DFT results

Calculations on BP (F-43m) with Te on 3.12% of the P sites (1.3×10²¹ cm⁻³) (periodic array of neutral dopants, at the undoped r2SCAN lattice, site symmetry -43m) with r2SCAN (remark: not checked against measurements) yield a mean nearest-neighbor distance of Te of 2.173 Å, a displacement of Te from the lattice site of 0.00 Å and a mean nearest-neighbor distance of the replaced atom in the undoped host of 1.964 Å.